formula  symmetry  theory  theoretical electronic band gap [eV]
SnPbCa2Si2O10  P-1, no. 2  B3LYP  4.11